Simulation summary

K2NiF4-type barium orthostannate; r²SCAN+rVV10; enthalpy of formation: -2.70 eV atom⁻¹
FeSc6Te2(21-30) slab in No. 189; r2SCAN meta-GGA; surface energy: 0.93 J/m²